{"formula": "AsGaO6Ti", "sg": "P42nm", "xc": "r²SCAN+rVV10", "net magnetization [μ_B/atom]": 0.00}
{"formula": "Cr2FePdPt9Te20", "sg": "P3m1", "xc": "DFT-r2SCAN", "net magnetization [μ_B/atom]": 0.09}
{"formula": "HfNb3Mn4Ge4", "sg": "P-62m", "xc": "DFT (LDA)", "remark": "the magnetic order is undecided", "net magnetization [μ_B/atom]": 0.00}
{"formula": "Ga5Ge2", "sg": "Cm", "xc": "DFT-r2SCAN", "net magnetization [μ_B/atom]": 0.00}
{"formula": "GeIn2Ti", "sg": "P21/c", "xc": "DFT-r2SCAN", "net magnetization [μ_B/atom]": 0.00}
{"formula": "Pd5Te4", "sg": "P21/c", "xc": "r²SCAN+rVV10", "net magnetization [μ_B/atom]": 0.00}
{"formula": "Ge5OSe4", "sg": "P-3", "xc": "DFT-r2SCAN", "net magnetization [μ_B/atom]": 0.00}
{"formula": "TiGa2Sn2", "sg": "Amm2", "xc": "DFT-r2SCAN", "net magnetization [μ_B/atom]": 0.00}
{"formula": "BaCu4N2", "sg": "Cmmm", "xc": "DFT-r2SCAN", "net magnetization [μ_B/atom]": 0.00}
{"formula": "HfMnZn2", "sg": "P21", "xc": "DFT-r2SCAN", "net magnetization [μ_B/atom]": 0.70}
{"formula": "Bi2P3Sb3", "sg": "C2/c", "xc": "r²SCAN+rVV10", "net magnetization [μ_B/atom]": 0.00}
{"formula": "YInN2", "sg": "P3m1", "xc": "DFT-r2SCAN", "net magnetization [μ_B/atom]": 0.00}
{"formula": "SrTiC", "sg": "P63/mmc", "xc": "DFT-r2SCAN", "net magnetization [μ_B/atom]": 0.00}
{"formula": "GeSe3Tl", "sg": "Cc", "xc": "r²SCAN+rVV10", "net magnetization [μ_B/atom]": 0.00}
{"formula": "B4Ti", "sg": "Immm", "xc": "DFT-r2SCAN", "net magnetization [μ_B/atom]": 0.00}
{"formula": "CoFe3Sb4", "sg": "P2/m", "xc": "DFT-r2SCAN", "net magnetization [μ_B/atom]": 0.00}